Simulation summary

At the HSE06 level, rhombohedral SnCoBa<sub>2</sub> [R3m, No. 160] shows an enthalpy of formation of -0.4 eV atom⁻¹.
According to PET-OMat-S (machine-learned potential), tetragonal IrAgSrGe<sub>2</sub> [I-4m2, No. 119] has an enthalpy of formation of -0.4 eV atom⁻¹.
According to MS-B86bl, tetragonal Mg<sub>4</sub>AgRb<sub>3</sub>Sb<sub>4</sub> [I4mm, No. 107] has an enthalpy of formation of -0.4 eV atom⁻¹.
At the r2SCAN level, BaPd2Sn2 [C2/m] (+0.8% uniaxial strain along [100]) shows a lowest zone-center optical phonon frequency (negative if imaginary) of 50.86 cm^-1.
According to r2SCAN, Ge5Si7 [P3m1] has a volume per atom of 21 A^3/atom.
At the HSE06+D3(BJ) level, GeTe [Cmc21] (on the lattice of SiTe) (remark: doubtful) shows a calculated lowest direct bandgap of 0.600 eV.
According to HSE06, tetragonal ordered Sn<sub>0.5</sub>Ge<sub>0.5</sub>O [P4mm, No. 99] (biaxial ε<sub>∥</sub> = -1.5%, (001) plane) has a calculated energy gap of 1.2 eV.
According to r2SCAN, hexagonal-diamond Ge [P63/mmc] (remark: doubtful: the gap is so narrow that the bands may be crossed or inverted) has a calculated lowest direct bandgap of 0.069 eV.